formula, space group, method, result
Hf4PtCo, P4/mmm, hybrid DFT (HSE06), computed electronic band gap 0.00 eV
Fr2AgBiCl6, Fm-3m, r2SCAN+D3(BJ)-ATM, harmonic mean of the directional hole effective masses 0.439 m₀